DFT results

aluminium nitride, C at the N position complexed with C at the N position, charge -1, spin 1/2, about Cs symmetry, nucleus: Al with 3 N at 1.89 to 1.92 Å and 1 C at 1.92 Å, 1.92 Å from the atom with the most spin, mean of 2 alike
functional: HSE06 hybrid DFT
remark: the isotropic part lacks core polarization
²⁷Al isotropic hyperfine coupling constant: 9.40 MHz
b(²⁷Al) = (A_∥ − A_iso)/2: 4.69 MHz